We ran DFT (r2SCAN) on the (11-20) face of hexagonal ordered Ta0.25Nb0.75N (P-6m2) (slab thickness = 7.4 Å) (remark: doubtful: it includes the strain energy of another functional's geometry) and found that its E_surf is 2.75 J/m². When the (001) face of cubic elemental manganese (Fm-3m) (slab thickness = 13.8 Å) is calculated with MEAM (force field), the E_surf is 1.59 J/m². When the (110) face of orthorhombic ordered NiGe0.5Si0.5 (Pmm2) (slab thickness = 6.9 Å) is calculated with vdW-DF-cx (remark: doubtful: it includes the strain energy of another functional's geometry), the E_surf is 1.28 J/m². When the (010) face of mohite (dicopper tin trisulfide) (slab thickness = 5.7 Å) is calculated with PBE+U (remark: doubtful: it includes the strain energy of another functional's geometry), the E_surf is 0.42 J/m². We ran DFT (r2SCAN) on the (110) face of α-caesium chloride (slab thickness = 23.0 Å) (remark: doubtful: it includes the strain energy of another functional's geometry) and found that its E_surf is 0.18 J/m². When the (010) face of orthorhombic disilicon carbide (C2221) (slab thickness = 3.7 Å) is calculated with DFT (r2SCAN) (remark: doubtful: it includes the strain energy of another functional's geometry), the E_surf is 1.03 J/m². We ran DFT-PBEsol on the (100) face of orthorhombic PtNiSi2 (Pmn21) (slab thickness = 3.5 Å) and found that its E_surf is 1.86 J/m². We ran DFT-PBE on the (100) face of orthorhombic Al3N2As (Imm2) (slab thickness = 4.9 Å) and found that its E_surf is 1.12 J/m². We ran DFT (LDA) on the (10-10) face of rhombohedral Sc2CO (R-3m) (slab thickness = 3.7 Å) (remark: doubtful: it includes the strain energy of another functional's geometry) and found that its E_surf is 2.49 J/m². When the (100) face of orthorhombic KAuS (Cmcm) (slab thickness = 6.3 Å) is calculated with PET-OMAD-S (machine-learned potential), the E_surf is 0.16 J/m². We ran DFT-PBE on the (10-10) face of hexagonal gallium monophosphide (slab thickness = 6.6 Å) (remark: doubtful: it includes the strain energy of another functional's geometry) and found that its E_surf is 0.63 J/m². Experiment gives GaP (F-43m) a surface energy of 1.5 J/m² (single crystal, (110) face, indentation bend fracture). When the (101) face of L10 NiFe (P4/mmm) (slab thickness = 6.1 Å) is calculated with PET-OMat-S (machine-learned potential), the E_surf is 2.16 J/m². We ran DFT (r2SCAN) on the (010) surface of Zr3WRu2Si3 (Amm2) (5.9 Å film) (remark: doubtful: it includes the strain energy of another functional's geometry) and found that its E_surf is 2.64 J/m². We ran DFT-PBEsol on the (010) face of orthorhombic BaSrCuO3 (Imm2) (slab thickness = 8.1 Å) and found that its E_surf is 0.79 J/m². When the (001) face of rock-salt yttrium monoantimonide (slab thickness = 12.2 Å) is calculated with DFT-PBEsol, the E_surf is 0.64 J/m². We ran MACE-MPA-0 (machine-learned potential) on the (110) face of tetragonal InLiO (P4/mmm) (slab thickness = 10.7 Å) and found that its E_surf is 0.57 J/m². We ran SevenNet-l3i5 (machine-learned potential) on the (110) surface of RhNiAl2 (P4/mmm) (4.1 Å film) and found that its E_surf is 1.52 J/m². When the (11-20) face of rhombohedral ordered InP0.5Sb0.5 (R3m) (slab thickness = 8.8 Å) is calculated with PET-OMAD-S (machine-learned potential), the E_surf is 0.44 J/m². When the (010) surface of Li5AlO4 (Pmmn) (6.4 Å film) is calculated with PET-MAD-S 1.6+D3(BJ) (machine-learned potential), the E_surf is 1.41 J/m². We ran DFT-PBEsol on the (001) face of monoclinic Au2Ni3Sn2 (C2/m) (slab thickness = 15.1 Å) (remark: doubtful: it includes the strain energy of another functional's geometry) and found that its E_surf is 1.19 J/m². When the (11-20) face of trigonal SrCd2PSb (P3m1) (slab thickness = 4.5 Å) is calculated with vdW-DF-cx, the E_surf is 0.69 J/m². When the (0001) face of hexagonal Pt2Sn3 (P63/mmc) (slab thickness = 6.5 Å) is calculated with DFT (r2SCAN), the E_surf is 0.83 J/m². When the (110) surface of Fe2CoAl (P4/mmm) (3.9 Å film) is calculated with EAM (force field), the E_surf is 1.57 J/m². We ran PET-OMAD-S (machine-learned potential) on the (010) face of orthorhombic Na2PtO2 (Immm) (slab thickness = 7.0 Å) and found that its E_surf is 0.69 J/m². We ran DFT-PBE on the (11-20) surface of K2CdZnBi2 (P-6m2) (4.8 Å film) (remark: doubtful: it includes the strain energy of another functional's geometry) and found that its E_surf is 0.31 J/m². When the (010) surface of TaGeSi (Fdd2) (4.4 Å film) is calculated with PET-OMat-S (machine-learned potential), the E_surf is 1.67 J/m². We ran DFT-PBEsol on the (110) face of tetragonal ordered Hf0.5Ti0.5N (P4/mmm) (slab thickness = 8.7 Å) (remark: doubtful: it includes the strain energy of another functional's geometry) and found that its E_surf is 1.68 J/m². When the (100) face of PbFCl-type BaFI (slab thickness = 6.9 Å) is calculated with SevenNet-0+D3(BJ) (machine-learned potential), the E_surf is 0.40 J/m². When the (110) face of orthorhombic Fe2CoAu (Pmmm) (slab thickness = 4.3 Å) is calculated with DFT-PBEsol, the E_surf is 1.82 J/m². When the (101) surface of TiSb2 (I4/mcm) (11.0 Å film) is calculated with DFT (r2SCAN) (remark: doubtful: it includes the strain energy of another functional's geometry), the E_surf is 0.95 J/m². We ran PET-OMAD-S (machine-learned potential) on the (010) face of monoclinic In2GaAlAs4 (Cm) (slab thickness = 10.5 Å) and found that its E_surf is 0.59 J/m². When the (11-20) face of trigonal Cd2ZnTe3 (P3m1) (slab thickness = 9.0 Å) is calculated with DFT-PBEsol, the E_surf is 0.26 J/m².